Computed values

Formula & Space group & Functional & Work function [eV] \\
\hline
(131) Mg1 N6 Zr5 surface & C2/m, monoclinic & r²SCAN & 2.09 \\